Simulation summary

Tl4V2O7 (P-3m1), (10-11) surface, ending in 2 O over Tl by DFT-r2SCAN -> surface energy 0.27 J/m²
Al5MoRu6 (Immm), (011) slab, outermost layer half a plane of Al, subsurface Ru, Al, Ru, Al, Ru and Mo by DFT-r2SCAN -> surface energy 2.84 J/m²
V4Zn5 (I4/mmm), (110) slab, outermost layer half a plane of Zn, subsurface V2Zn by DFT-r2SCAN -> surface energy 1.79 J/m²
SnYb2 (P63/mmc), (0001) slab, outermost layer half a plane of Yb, subsurface YbSn by DFT-r2SCAN -> surface energy 0.88 J/m²
tsumoite (BiTe), (0001) slab, outermost layer Te, subsurface Bi, Te, Bi, Te and Bi by r²SCAN+rVV10 -> surface energy 0.15 J/m²
GaMg8 (I4/mmm), (100) slab, outermost layer half a plane of Mg2Ga, subsurface 2 Mg by DFT-r2SCAN -> surface energy 0.75 J/m²
Rh5ScY4 (P4/mmm), (001) slab, outermost layer half a plane of Rh, subsurface Y, Rh, Y, Rh and Sc by DFT-r2SCAN -> surface energy 1.74 J/m²
CsDyMo2O8 (P2/c), (101) surface, ending in O over O and 2 O by DFT-r2SCAN -> surface energy 0.41 J/m²